compound & symmetry & system & functional & remark & result & observed \\
\hline
Ag2AuSn & P4/mmm, no. 123 & Cd(Sn) defect, 1 in every 8 substituted & PET-MAD-S 1.6 (machine-learned potential) & - & substitution energy -0.40 eV & - \\
A15 GeMo3 & - & Nb(Mo) defect, 1 in every 24 substituted & r2SCAN+SOC & doubtful: it includes the strain energy of another functional's geometry & substitution energy -0.58 eV & - \\
Al2As4Ga3P & Cm, no. 8 & (010) slab, d_slab = 8.0 Å & DFT (LDA) & - & E_vac − E_CBM 4.33 eV & - \\
α-PbO2-type germanium dioxide & Pbcn, no. 60 & Se(O) defect, 1 in every 16 substituted & DFT-r2SCAN & - & substitution energy 7.08 eV & - \\
AlAs4BGa2 & Cm, no. 8 & (010) slab, d_slab = 5.7 Å & HISS & - & E_vac − E_CBM 4.95 eV & - \\
Cd3Hg2Te6Zn & P1, no. 1 & F(i)^{×} defect, 36-atom host supercell & DFT-HSE06 & - & computed max. energy gap near EF 1.107 eV; computed E_LUMO − E_HOMO 0.000 eV & - \\
Ga6SSeTe4 & Cm, no. 8 & - & HSE12 & - & computed band gap Eg 1.90 eV & - \\
AsGa2In3P4 & Cm, no. 8 & Cu(i)^{×} defect, relative to the pure elements, supercell of 30 atoms & AM05 & doubtful: it includes the strain energy of another functional's geometry & ΔEf 1.43 eV & - \\
Ag6SnSr2 & P-3m1, no. 164 & (11-20) slab, d_slab = 11.9 Å & DFT-r2SCAN & - & ⟨dNN⟩ 2.887 Å; film thickness t from the outermost nuclear positions 11.62 Å; closest atom–atom distance 2.727 Å & - \\
ZrSnS3Se & Cm & sheet, 2 layers & HSE06+D3 & - & computed band gap Eg 0.90 eV & - \\
CMoTi & R3m, no. 160 & - & DFT-r2SCAN & - & a-axis lattice constant 3.037 Å; lattice parameter c 14.30 Å; crystal density 6.797 g/cm3; ⟨dNN⟩ 2.103 Å; closest atom–atom distance 2.102 Å & - \\
GaIn7Se8 & R3m, no. 160 & 2D sheet, 1L nanosheet & HISS & - & computed direct band gap 2.720 eV & - \\
Mg2ScTi3S8 & R-3m & N substituting for S (next to 1 Mg and 3 Ti), 1 in 16 & r2SCAN+SOC & - & substitution energy 0.73 eV & - \\
F8GaIn5 & I-4, no. 82 & - & DFT-PBEsol & - & computed max. energy gap near EF 2.220 eV; computed E_LUMO − E_HOMO 2.220 eV & - \\
NiRu4Zr5 & P4/mmm, no. 123 & (110) slab, d_slab = 6.8 Å & r2SCAN+rVV10 & doubtful: it includes the strain energy of another functional's geometry & surface energy σ 2.37 J/m^2 & - \\
CuNiZr2 & P21/m, no. 11 & (001) slab, d_slab = 11.9 Å & DFT-PBEsol & - & electron work function 3.18 eV & - \\
AuCu2Sn3 & R-3 & (11-20) surface, 7.3 Å film & optB88-vdW & - & density of states within about 0.2 eV of the Fermi energy 0.534 states/eV per atom & - \\
In3Pd12Sn & P4/mmm, no. 123 & V(In)^{×} defect (site 1 of 2), 32-atom host supercell & GAM & - & density of states within about 0.4 eV of the Fermi energy 0.773 states/eV per atom & - \\
Ni2RuW & I-4m2, no. 119 & (100) slab, d_slab = 7.4 Å & DFT-r2SCAN & - & computed band gap Eg 0.00 eV & - \\
Cd4O2Rb4SSe3 & P1, no. 1 & - & MACE-MPA-0 (machine-learned potential) & - & Hill shear modulus 11.65 GPa; modulus of elasticity (Hill average) 29.74 GPa; highest zone-center phonon frequency of the computed cell 507.6 cm-1; mixing energy relative to Rb2Cd2OSe2 and Rb2Cd2OS2 in the C2/m structure -0.177 meV atom⁻¹; ν_VRH 0.276; aggregate compressional wave velocity VP 2.846 km/s & - \\
ZrMo2O8 (zirconium molybdate) & C2/m, no. 12 & Sc(Zr) defect, 1 in every 4 substituted & r2SCAN+rVV10 & - & total spin magnetic moment of the cell 1 Bohr magnetons; largest single-site spin moment (m_max) 0.090 Bohr magnetons & - \\
AlCaPt2Sc & I-4m2, no. 119 & V(Al)^{×} defect, relative to the pure elements, supercell of 45 atoms & r2SCAN+SOC & doubtful: it includes the strain energy of another functional's geometry & ΔEf 2.07 eV & - \\
AlGe4La2Ni3 & C222, no. 21 & In(Ge) defect (site 1 of 3), 1 in every 12 substituted & LAK & - & density of states within about 0.4 eV of the Fermi energy 0.399 states/eV per atom & - \\
ReCr2O6 & P42/mnm & (001) surface, 9.0 Å film & HISS & - & total magnetic moment per atom 0.78 μB per atom & - \\
MnCo2Ge & Fm-3m & - & DFT-r2SCAN & - & a-axis lattice constant 5.685 Å & a = 5.743 Å (Heusler) \\
MoP4TaW2 & P-6m2, no. 187 & (11-20) slab, d_slab = 8.1 Å & r2SCAN+SOC & - & electron work function 4.54 eV & - \\
B2 nickel monoaluminide & - & Cd(Ni) defect, 1 in every 16 substituted & DFT (LDA) & doubtful: it includes the strain energy of another functional's geometry & substitution energy 2.69 eV & - \\
Ga2InP2Sb & Cm, no. 8 & V(Ga)^{×} defect (next to 2 P and 2 Sb), relative to the pure elements, supercell of 36 atoms & DFT-PBEsol & doubtful & ΔEf 2.51 eV & - \\
Ti2FeAl3 & P63/mmc & (10-10) surface, 8.7 Å film & DFT-PBEsol & - & ⟨dNN⟩ 2.570 Å; film thickness t from the outermost nuclear positions 7.537 Å; closest atom–atom distance 2.437 Å & - \\
Ag2AlBSe4 & I-4, no. 82 & Br(Se) defect, 1 in every 16 substituted & WC & - & total spin magnetic moment of the cell 0.928 Bohr magnetons; largest single-site spin moment (m_max) 0.110 Bohr magnetons & - \\
PtNi3 & I4/mmm & (100) surface, 9.0 Å film & r2SCAN+rVV10 & - & total magnetic moment per atom 0.73 μB per atom & - \\
Ga4AlSb5 & I-4 & neutral Sb vacancy (next to 4 Ga), 30-atom cell & DFT-r2SCAN & - & average outward displacement of the defect's nearest neighbors -0.281 Å; maximum host-atom displacement 0.283 Å & - \\